Computed values

An O atom (bonded to 2 Ga at 1.81 to 1.86 Å) in amorphous In-Ga-O with In:Ga = 1:2 (pristine structure from quench run 8) was studied in r2SCAN with semicore states (remark: such values missed their lab check; a learned potential made the glass), where its C_Q (e²qQ/h) of ¹⁷O equals 4.41 MHz. Within r2SCAN+rVV10, P-doped Cu(111)/bilayer graphene coincidence interface (one solute per 0.66 nm² of interface, 12:13 surface-cell match, rotation angle 16.1°, graphene under -1.5% and -1.5% in-plane strain) (remark: not checked against measurements; an idealized interface, with no sites tried inside the graphene) is found to have a minimum segregation energy over all sites, relative to a substitutional site in bulk Cu (negative if bound) of -1.00 eV. Within rev-vdW-DF2, the band of the rock of CH3 bonded to N (mixed with the antisymmetric N-C stretch of CH3 bonded to N; the 4th highest in wavenumber of 4 such; one mode per cell) at the reacting site after the step SiMe3(NMe2) → SiMe3* + NMe2* on Mo(110) covered by half a monolayer of O in 3-fold hollow sites with (2×1) periodicity (A_cell = 1.1 nm²) (remark: not checked against measurements; the product may have lower forms) is found to have an infrared band strength per cell for out-of-plane polarisation of 0.1 km/mol. Within DD-PBE0 on HSE06 geometries, a substitutional germanium impurity at the yttrium site next to a substitutional hafnium impurity at the yttrium site (Ge_Y–Hf_Y) in cubic Y₂O₃ (charge -1, spin 1/2, on the Y site with 6 O at a mean 2.28 Å and the Y site with 6 O at a mean 2.28 Å, about C1 symmetry, nucleus: Y with 6 O at 2.20 to 2.35 Å, 3.42 Å from the atom with the most spin) is found to have an integrated spin magnetization in the atom's Voronoi volume of 0.055 electrons. the sublimation 1/2 Mg2(NiPr2)2(tBu)2(s) → MgC10H23N(g) (crystalline molecular solid, P21/c symmetry, primitive-cell Z = 4) was studied in r2SCAN-D4//rev-vdW-DF2 (remark: the same calculation in rev-vdW-DF2 missed its lab check on differences between like compounds), where its E_sub (no ZPE or thermal corrections) equals 173.9 kJ mol⁻¹ and its subl. enthalpy (298 K, ΔE_static − 2RT approximation) equals 169.0 kJ mol⁻¹. Li on Al's site next to interstitial H in wurtzite AlN (P63mc) (charge 0, spin 1/2, about Cs symmetry, nucleus: Al with 4 N at 1.87 to 1.89 Å, 1.89 Å from the atom with the most spin, mean of 2 alike) was studied in r2SCAN on HSE06 geometries (remark: the isotropic part lacks core polarization), where its isotropic hyperfine parameter a for ²⁷Al equals -27.0 MHz and its ²⁷Al anisotropic hyperfine constant b (A∥ = a + 2b) equals 0.76 MHz. Within HSE06, Cd on Ge's site in diamond-cubic Ge (Fd-3m) (in its lowest form at each charge) is found to have a relaxation volume ΔV_rel of the 0 charge state of 11.4 Å^3, a strain derivative of the formation energy in charge state 0 under tensile biaxial strain in the (001) plane of -67 meV/%, a dE_f/dε for uniaxial stress ∥ [110] (ε > 0 in tension, q = 0, min. over orientations) of -58 meV/% and a maximum ∂E_form/∂ε over orientations, uniaxial tension along [110] with lateral relaxation, charge state 0 of -7 meV/%. A substitutional arsenic impurity at the selenium site (As_Se) in sphalerite ZnSe (spin magnetic moments of 1 and 0 μB in charge states 0 and -1, respectively) was studied in r²SCAN (remark: such barriers missed their lab check, and real ones can be far lower), where its classical e⁻ capture barrier (CCD curve crossing, q_initial = 0) equals 1.04 eV. a CuInP₂S₆-type CuLaP₂Se₆ monolayer (antipolar stripe order, every second row of cells reversed, lattice of the polar phase) was studied in PBEsol (remark: not checked against measurements), where its E − E_polar equals -259.00 meV per 10-atom cell. gaseous Cu(MeCp)2 (name: bis(methylcyclopentadienyl)copper) was studied in B2GP-PLYP-D3(BJ)//ωB97X-D3(BJ) (remark: not checked against measurements), where its ionization energy without geometry relaxation equals 6.43 eV, its vertical electron affinity (VEA) equals 2.14 eV and its adiabatic electron affinity (EA_a) equals 2.57 eV. Within B3LYP-D4/C-PCM, cleavage of the Si–O bond in Si(CH₃)(OH)₂-OSiH₃, a molecular model of low-k organosilicate glass, by the OH⁻ ion in water (microsolvated by 4 extra waters, 1 mol/L etchant, associative route) (remark: this method missed its lab check) is found to have a free energy difference at 25 °C between the two points that fix the ωB97M-V barrier (upper minus lower) of 78.3 kJ mol⁻¹. Within HSE06, interstitial H in 2H-WS2 (P63/mmc) (net spin 0 μB at charge +1 and 1 μB at charge 0, in a metastable form at charge +1) is found to have a total mass-weighted distortion ΔQ (+1/0) of 2.36 amu^½ Å and a maximum ionic displacement between the +1 and 0 charge states of 1.15 Å.